PBEsol on r²SCAN geometries run on Hf (P63/mmc), interstitial Ir (remark: not checked against measurements) finished: solution energy of Ir relative to bulk Ir = 1.18 eV
r2SCAN run on Al1 Mo3 (Pm-3n, no. 223), substitutional Ga on the Mo site, chemical potentials bounded by the elemental phases or spontaneous vacancy formation, competing compounds not considered (remark: not checked against measurements) finished: Ga impurity formation energy in the Mo-rich limit, referenced to bulk Ga = 1.31 eV, Ga impurity formation energy in the Al-rich limit, referenced to bulk Ga = 0.97 eV